{"compound": "Ge dangling bond back-bonded to three Ge atoms near the GeO2/Ge(001) interface", "system": "1.5 Å into the Ge from interface 2, total charge 0, reaction: Ge• + HF → Ge-F + H", "method": "HSE06", "remark": "one path at one site in one model; not checked against measurements", "total-energy change from separated reactants to separated products [eV]": 1.40}
{"compound": "a Ga dangling bond (backed by two As and one O) near the interface of Al2O3 on cation-terminated In0.5Ga0.5As(001)", "system": "0.5 Å into the In0.5Ga0.5As from interface 2, the lower cation-terminated (001) face of In0.5Ga0.5As against Al2O3, total charge 0, reaction: Ga-H + HCl → Ga-Cl + H2", "method": "HISS", "remark": "one path at one site in one model; an end point may not be fully relaxed; not checked against measurements", "total-energy change from separated reactants to separated products [eV]": -0.90}
{"compound": "near-interface Si dangling-bond defect (two Ge neighbors, one Si neighbor) in HfO2/SiO2/strained Si0.75Ge0.25(001) (lattice-matched in plane to Si)", "system": "0.6 Å into the Si0.75Ge0.25 from interface 4, the lower (001) face of Si0.75Ge0.25 against SiO2, total charge 0, reaction: Si• + HCl → Si-Cl + H", "method": "LC-ωPBE", "remark": "one path at one site in one model; not checked against measurements", "total-energy change from separated reactants to separated products [eV]": 1.36}